Computed values

When orthorhombic KAgO2 (Cmcm, #63) is calculated with MACE-MPA-0 (machine-learned potential), the volume is 20.4 Å³ per atom.